Calculated properties

* a free-standing (001) film of 6 cation layers cut from polar orthorhombic (Pca21) Hf0.5Zr0.5O2, polar axis c, Hf and Zr in alternate planes, 1×2 cell, with 2 × (OH⁻ added on the positive face and H⁺ added on the negative face), doped with 1 Ba for Hf and 1 O vacancy per 53 Å² cell, dopants in the outermost cation layer at the polarization's positive face: LDA on r2SCAN+rVV10 geometries (remark: not checked against measurements; includes a lasting rearrangement of the host; sensitive to the arrangement of H) doping-induced shift of the vacuum level at the positive polar face relative to that at the negative polar face 0.19 eV
* substrate-free HfO₂ film with a thickness of 6 cation layers, cut parallel to the (001) plane of the polar Pca21 crystal, polar axis c, 1×2 cell, with 2 × (OH⁻ added on the positive face and H⁺ added on the negative face), doped with 1 N for O and 1 F for O per 52 Å² cell, dopants in the outermost cation layer at the polarization's positive face: LDA on r2SCAN+rVV10 geometries (remark: not checked against measurements; includes a lasting rearrangement of the host; sensitive to the arrangement of H) doping-induced shift of the vacuum level at the positive polar face relative to that at the negative polar face -0.56 eV
* m-ZrO₂ (1̄11) slab in vacuum (P21/c, 6 cation layers), with 2 H2O taken up on each face, doped with 1 Ti for Zr per 44 Å² cell, dopants in the second cation layer: PBEsol on r2SCAN+rVV10 geometries (remark: not checked against measurements; sensitive to the arrangement of H) change in the vacuum level difference across the slab relative to the undoped slab (surface closer to the dopants minus surface farther away) 0.19 eV
* a free-standing (101) film of 6 cation layers cut from tetragonal (P42/nmc) Hf0.5Zr0.5O2, indexed on a 3.6 × 3.6 × 5.2 Å cell, Hf and Zr in alternate planes, with 2 H2O taken up on each face, doped with 2 La for Hf and 1 O vacancy per 45 Å² cell, dopants in the second cation layer at the face with the higher vacuum level before doping: PBEsol on r2SCAN+rVV10 geometries (remark: not checked against measurements; sensitive to the arrangement of H) change in vacuum level difference upon doping (initially higher-E_vac face minus initially lower-E_vac face) 0.57 eV
* freestanding (0001)-oriented film of wurtzite AlN (P63mc, 7 cation layers thick), 2 × 2, OH⁻ and H⁺ adsorbed on the positive and negative faces respectively, 3 of each per cell, 1 Ga for Al per 33 Å² cell in the middle layers: r2SCAN+rVV10 (remark: not checked against measurements; sensitive to the arrangement of H; its sign can depend on which middle layer the dopants took) doping-induced shift of the vacuum level at the positive polar face relative to that at the negative polar face -0.08 eV
* substrate-free ZrO₂ film with a thickness of 6 cation layers, cut parallel to the (111) plane of the polar Pca21 crystal, 1×2 slab, polar direction c, coverage of 2 OH⁻ (positive face) and 2 H⁺ (negative face) per 92 Å² cell, 1 substitutional Si per cell on the Zr sublattice in the positive face's first cation plane: PBEsol on r2SCAN+rVV10 geometries (remark: not checked against measurements; includes a lasting rearrangement of the host; sensitive to the arrangement of H) doping-induced shift of the vacuum level at the positive polar face relative to that at the negative polar face -0.15 eV
* substrate-free ZrO₂ film with a thickness of 6 cation layers, cut parallel to the (001) plane of the polar Pca21 crystal, polarization along the c axis, 1×2 cell, 2 added OH⁻ ions on the positive face and 2 added H⁺ ions on the negative face, 1 Nb_Zr with 1 N_O in the 53 Å² cell, dopants in the middle layers: r2SCAN+rVV10 (remark: not checked against measurements; sensitive to the arrangement of H; its sign can depend on which middle layer the dopants took) doping-induced shift of the vacuum level at the positive polar face relative to that at the negative polar face -0.02 eV
* unsupported (101) nanosheet comprising 6 cationic layers of t-HfO₂ (P42/nmc), indexed on a 3.6 × 3.6 × 5.2 Å cell, with 2 H2O taken up on each face, doped with 2 Gd for Hf and 1 O vacancy per 45 Å² cell, dopants in the outermost cation layer at the face with the lower vacuum level before doping: LDA on r2SCAN+rVV10 geometries (remark: not checked against measurements; includes the doped film's leaving its phase; sensitive to the arrangement of H) change in vacuum level difference upon doping (initially higher-E_vac face minus initially lower-E_vac face) 2.94 eV